Calculated properties

r²SCAN+rVV10 run on PHS2 (Pna2_1) finished: distance to the next valence band = 0.00 eV